| compound | space group | theory | result |
|---|---|---|---|
| SnSi2Ge3 | No. 119 | GGA-PBEsol | shear modulus (Hill average) 46.00 GPa; Young's modulus (Hill average) 113.4 GPa; elastic constant C11 139.6 GPa; elastic constant C12 24.03 GPa; elastic constant C13 47.77 GPa |
| Cd4Hg2SeS5 | No. 156 | Stillinger-Weber (force field) | shear modulus (Hill average) 33.27 GPa; Young's modulus (Hill average) 84.67 GPa; elastic constant C11 109.8 GPa; elastic constant C12 39.44 GPa; elastic constant C13 36.58 GPa; elastic constant C33 113.8 GPa |
| ordered PbTe0.5S0.5 | No. 123 | GGA-PBEsol | shear modulus (Hill average) 28.30 GPa; Young's modulus (Hill average) 71.30 GPa; energy of mixing from PbS and PbTe in the Fm-3m structure 92.11 meV/atom; Poisson's ratio (Hill average) 0.260; longitudinal speed of sound in a polycrystal 3.334 km/s; transverse speed of sound in a polycrystal 1.899 km/s |
| ordered Ga0.4Al0.6As0.2Sb0.8 | No. 160 | GGA-PBEsol | shear modulus (Hill average) 31.30 GPa; Young's modulus (Hill average) 79.10 GPa; elastic constant C11 102.7 GPa; elastic constant C12 34.53 GPa; elastic constant C13 29.29 GPa |